* Ni2Al3 (P-3m1), Ti_Al defect, Al 2d site: r2SCAN meta-GGA (remark: not checked against measurements) relative formation energy of Ti (most stable site = 0) under extreme Ni-rich conditions, at which a native defect forms at no energy cost 0.25 eV, relative formation energy of Ti (most stable site = 0) under extreme Al-rich conditions, at which a native defect forms at no energy cost 0.91 eV, E_f − E_f,min for Ti sites at mid-range chemical potentials 0.58 eV